Computed values

Ti₃GeO₈ in Immm
functional: HSE06
net magnetic moment: 0.00 μB per atom

HfS₂Cl₂ in C2/m
functional: r2SCAN+D4
net magnetic moment: 0.00 μB per atom

rucklidgeite (PbBi2Te4) in R-3m
functional: vdW-DF3-opt2
net magnetic moment: 0.00 μB per atom

Sc₃Sb₂Se in Immm
functional: PBEsol
net magnetic moment: 0.00 μB per atom

Zr4NbC5 in R-3m
functional: r²SCAN
net magnetic moment: 0.00 μB per atom

MgMnTiO4 in P4322
functional: r2SCAN+U
net magnetic moment: 0.00 μB per atom

La₃N₂Se in P-3m1
functional: r²SCAN
net magnetic moment: 0.00 μB per atom

Al₃Ag₇ in Amm2
functional: r²SCAN
net magnetic moment: 0.00 μB per atom

Cu₂CeK₂S₄ in C2/m
functional: HSE06
net magnetic moment: 0.00 μB per atom

UGeTe4 in Cmc21
functional: r²SCAN
net magnetic moment: 0.00 μB per atom

chalcopyrite CuBS₂
functional: HSE06
net magnetic moment: 0.00 μB per atom

Lu₂CaO₄ in Cmcm
functional: r²SCAN
net magnetic moment: 0.00 μB per atom

ZrGeSi in Cmcm
functional: r²SCAN
net magnetic moment: 0.00 μB per atom

CuHf₂Ge₂ in C2/m
functional: r²SCAN
net magnetic moment: 0.00 μB per atom

CsCu3S3 in Pm-3n
functional: r²SCAN
net magnetic moment: 0.00 μB per atom

Ge₅Te₆ in C2/c
functional: r²SCAN
net magnetic moment: 0.00 μB per atom